MACE-MPA-0 (machine-learned potential) predicts that CdTiVO4 (space group Cm, monoclinic) has a lowest optical-branch frequency at the BZ center (negative for an imaginary mode) of -58.57 cm-1.
DFT (PBEsol) gives Al5Sb3Te3 (space group Pmm2, orthorhombic) a volume per atom of 30.3 Å³/atom.
HSE12s predicts that SnSe (space group P-6m2) has a DOS near EF (about ±0.2 eV) of 0.239 states/eV per atom and a Fermi velocity averaged over the Fermi surface of 7.769 10⁵ m/s.
CHGNet 0.3.0 (machine-learned potential) gives U3O8 (space group P-31m, trigonal) (+5.4% shear deformation between [1-100] and [11-20]) an energy relative to the unstrained structure of 7.004 meV atom⁻¹ and a shear component of the stress tensor of 2.670 GPa.
r2SCAN meta-GGA gives Fe4Ir2GaGe (space group P-4m2, tetragonal) a transverse sound velocity vt of the polycrystalline aggregate of 2.186 km s⁻¹ and a θD from elastic constants of 312.6 K.
SevenNet-l3i5 (machine-learned potential) predicts that CoBi2O6 (space group P-31m) has a volume per atom of 13.4 Å³/atom.
r2SCAN meta-GGA predicts that LaLuO3 (space group P3m1, trigonal) (+1.6% biaxial (11-20) strain at constant perpendicular cell length) has an electron effective mass of 1.12 mₑ.
N12 gives full-Heusler NbNi2Sn a DOS near EF (about ±0.2 eV) of 0.577 states/eV per atom, a Fermi velocity averaged over the Fermi surface of 3.948 10⁵ m/s, a Hill-averaged shear modulus GH of 47.78 GPa, an aggregate Young's modulus Y (VRH) of 131.9 GPa, an elastic tensor component C11 of 214.2 GPa and an elastic tensor component C12 of 169.4 GPa.
DFT (PBEsol) predicts that MgCdO2 (space group P4/nmm, tetragonal) has an electron effective mass of 0.22 mₑ.
HSE06 hybrid DFT predicts that Ir2CoPdSi2 (space group P3m1, trigonal) ((0001) plane strained biaxially by -2%) (remark: doubtful) has an energy relative to the unstrained structure of 13.88 meV atom⁻¹ and a mean in-plane stress σ∥ (positive = tensile) of -7.936 GPa.
vdW-DF3-opt2 gives Y3Pd4As4 (space group Immm, orthorhombic) a DOS near EF (about ±0.4 eV) of 0.395 states/eV per atom.
DFT-LDA gives NiCoSe3 (space group Cmc2_1, orthorhombic) (remark: doubtful: it includes the strain energy of another functional's geometry) an E_form of -0.23 eV atom⁻¹.
r2SCAN+D3(BJ) gives NbMo3S8 (space group Imm2) a unit cell dimension a of 3.215 Å, a unit cell dimension b of 24.37 Å, a unit cell dimension c of 5.571 Å, a mass per unit volume of 4.849 g/cm³ and a ⟨dNN⟩ of 2.410 Å.
DFT (PBEsol) predicts that La2AuZnSi2 (space group P-6m2, hexagonal) has a DOS near EF (about ±0.2 eV) of 0.901 states/eV per atom.
DFT-LDA gives MnFe2In (space group P4/mmm, tetragonal) a lowest optical-branch frequency at the BZ center (negative for an imaginary mode) of 132.3 cm-1.
PET-OMat-S (machine-learned potential) predicts that Zr4Ir4Si3Ge (space group Pm, monoclinic) has a volume per atom of 16.4 Å³/atom.